Computed values

* Sc4Ag2ZnAl (R-3m, no. 166): PET-OMat-S (machine-learned potential) elastic tensor component C44 28.36 GPa, Poisson's ratio (Voigt–Reuss–Hill average) 0.314, vL (polycrystal) 4.829 km s⁻¹, polycrystalline shear wave velocity 2.514 km s⁻¹, Debye temperature ΘD from the average sound velocity 309.0 K
* V4Co4Zn3Cu (I4mm, no. 107): SevenNet-0 (machine-learned potential) elastic tensor component C44 37.04 GPa, Poisson's ratio (Voigt–Reuss–Hill average) 0.394, vL (polycrystal) 5.412 km s⁻¹, polycrystalline shear wave velocity 2.262 km s⁻¹, Debye temperature ΘD from the average sound velocity 327.9 K
* Lu3CuSiSe7 (P63): PET-MAD-S 1.6+D3(BJ) (machine-learned potential) elastic tensor component C44 30.89 GPa, Poisson's ratio (Voigt–Reuss–Hill average) 0.312, vL (polycrystal) 3.529 km s⁻¹, polycrystalline shear wave velocity 1.844 km s⁻¹, Debye temperature ΘD from the average sound velocity 219.8 K
* Hf2V3Cu (R-3m): MACE-MPA-0 (machine-learned potential) elastic tensor component C44 43.20 GPa, Poisson's ratio (Voigt–Reuss–Hill average) 0.360, vL (polycrystal) 4.176 km s⁻¹, polycrystalline shear wave velocity 1.952 km s⁻¹, Debye temperature ΘD from the average sound velocity 259.6 K
* SrSc4Ga5 (P4/mmm, no. 123): PET-OMAD-S (machine-learned potential) elastic tensor component C44 59.00 GPa, Poisson's ratio (Voigt–Reuss–Hill average) 0.318
* Y3Pd2Mg (P4/mmm): SevenNet-0 (machine-learned potential) elastic tensor component C44 22.34 GPa, Poisson's ratio (Voigt–Reuss–Hill average) 0.365, vL (polycrystal) 3.663 km s⁻¹, polycrystalline shear wave velocity 1.689 km s⁻¹, Debye temperature ΘD from the average sound velocity 197.2 K
* Mo2Co (I4/mcm): EAM (force field) elastic tensor component C44 131.9 GPa, Poisson's ratio (Voigt–Reuss–Hill average) 0.284, vL (polycrystal) 6.592 km s⁻¹, polycrystalline shear wave velocity 3.618 km s⁻¹, Debye temperature ΘD from the average sound velocity 494.5 K
* Cs4RbAuO2Se (P4/mmm, no. 123): SevenNet-0 (machine-learned potential) elastic tensor component C44 5.64 GPa, Poisson's ratio (Voigt–Reuss–Hill average) 0.303, vL (polycrystal) 2.477 km s⁻¹, polycrystalline shear wave velocity 1.316 km s⁻¹, Debye temperature ΘD from the average sound velocity 130.2 K
* L10 FeNi2Ga: PET-OMat-S (machine-learned potential) elastic tensor component C44 89.44 GPa, Poisson's ratio (Voigt–Reuss–Hill average) 0.342, vL (polycrystal) 5.278 km s⁻¹, polycrystalline shear wave velocity 2.587 km s⁻¹, Debye temperature ΘD from the average sound velocity 380.7 K
* TiAg2Al (Fm-3m): hybrid DFT (HSE06) elastic tensor component C44 78.09 GPa, Poisson's ratio (Voigt–Reuss–Hill average) 0.379
* Ga4Al2As3Bi3 (P3m1, no. 156), on the lattice of Ga4Al2As3Sb3: PET-OMAD-S (machine-learned potential) elastic tensor component C44 20.31 GPa, Poisson's ratio (Voigt–Reuss–Hill average) 0.340, vL (polycrystal) 3.747 km s⁻¹, polycrystalline shear wave velocity 1.847 km s⁻¹, Debye temperature ΘD from the average sound velocity 209.2 K
* TaPd6Bi (P4/mmm): SevenNet-0 (machine-learned potential) elastic tensor component C44 28.52 GPa, Poisson's ratio (Voigt–Reuss–Hill average) 0.391, vL (polycrystal) 3.729 km s⁻¹, polycrystalline shear wave velocity 1.580 km s⁻¹, Debye temperature ΘD from the average sound velocity 206.9 K
* Cd5SeTe4 (I-4): Stillinger-Weber (force field) elastic tensor component C44 25.44 GPa, Poisson's ratio (Voigt–Reuss–Hill average) 0.291, vL (polycrystal) 3.542 km s⁻¹, polycrystalline shear wave velocity 1.922 km s⁻¹, Debye temperature ΘD from the average sound velocity 199.9 K
* Fe4Pt5Ni (P4/mmm): EAM (force field) elastic tensor component C44 87.68 GPa, Poisson's ratio (Voigt–Reuss–Hill average) 0.378, vL (polycrystal) 4.207 km s⁻¹, polycrystalline shear wave velocity 1.866 km s⁻¹, Debye temperature ΘD from the average sound velocity 268.1 K
* Na4KI5 (R-3m): SevenNet-0 (machine-learned potential) elastic tensor component C44 8.82 GPa, Poisson's ratio (Voigt–Reuss–Hill average) 0.286, vL (polycrystal) 2.645 km s⁻¹, polycrystalline shear wave velocity 1.447 km s⁻¹, Debye temperature ΘD from the average sound velocity 144.4 K
* CdZn3S2Te2 (R3m, no. 160): Stillinger-Weber (force field) elastic tensor component C44 24.49 GPa, Poisson's ratio (Voigt–Reuss–Hill average) 0.340, vL (polycrystal) 4.938 km s⁻¹, polycrystalline shear wave velocity 2.433 km s⁻¹, Debye temperature ΘD from the average sound velocity 278.2 K